Simulation summary

Calculations on gaseous La(NH2)3 with PBE0-D3(BJ) yield a La-N bond distance, center to ligand of 2.278 angstrom, a central La atomic charge from intrinsic atomic orbitals of 1.23 e and a Bader charge of the central La atom of 2.08 e.